Task: estimate the r2SCAN+rVV10 result for CuHgPCl (space group I4/mmm).
Answer: density 6.54 g/cm^3, formation energy ΔE_cp relative to the most competing phases 315 meV atom⁻¹, cohesive energy 2.56 eV per atom and density of states at the Fermi level 0.24 per eV per atom